DFT results

[DFT-r2SCAN] RuSi (ruthenium silicide) (space group Pm3̄m), (100) biaxial tension, equal in-plane strains, zero out-of-plane normal stress: mean in-plane Cauchy stress at a biaxial strain of 0.8% = 4.72 GPa, mean in-plane Cauchy stress at a biaxial strain of 2% = 11.3 GPa, mean in-plane Cauchy stress at a biaxial strain of 4% = 20.8 GPa, mean in-plane Cauchy stress at a biaxial strain of 6% = 28.6 GPa